Q: What does r2SCAN0 give for ordered Si<sub>0.5</sub>Ge<sub>0.5</sub> [R3m] (remark: doubtful: it includes the strain energy of another functional's geometry)?
A: The energy difference ΔE with respect to the P4322 ordered configuration is 0.668 meV/atom.